First-principles data

A neutral Ir vacancy (site 1 of 2) in WFeIr6 [P4/mmm] (32-atom host supercell, chemical potentials taken from the elemental phases) was studied in MACE-MPA-0 (machine-learned potential), where its E_f equals 2.65 eV. Within HISS, a neutral Al-on-As antisite (site 6 of 7) in Ga3Al5As7Sb [Cm] (32-atom cell) (remark: doubtful) is found to have a calculated largest gap near EF of 0.448 eV and a net magnetic moment of the simulation cell (spin only) of 2 Bohr magnetons. Mg replacing Ti in ZrTi2Ni9 [C2/m] (sublattice concentration 1/6) was studied in r2SCAN+rVV10, where its electronic DOS in a window of about ±0.4 eV centered on the Fermi energy equals 0.723 states/eV per atom. Within HSE06, Mn4Al3Zn [I4/mmm] is found to have an electronic DOS in a window of about ±0.4 eV centered on the Fermi energy of 0.330 states/eV per atom, a spin polarization ratio near the Fermi energy of -35.38 % and a largest atomic spin magnetic moment of 4.139 Bohr magnetons. When bulk As (amorphous) is measured, the band gap is 1.18 eV (300 K). Within r2SCAN+D4, an atomically thin sheet of arsenic (As) [P-3m1] (4-layer) is found to have a calculated band-gap energy of 0.41 eV. Sc5PtNi4 [P4/mmm] was studied in r2SCAN+SOC, where its electronic DOS in a window of about ±0.4 eV centered on the Fermi energy equals 0.630 states/eV per atom. Within MACE-MPA-0 (machine-learned potential), RuCoNi [Pmm2] is found to have a bulk modulus B0 of 227 GPa. Within N12, LiC2HO2(0 1 0) [P-1] (9.4 Å thin film) is found to have an EA of 2.91 eV.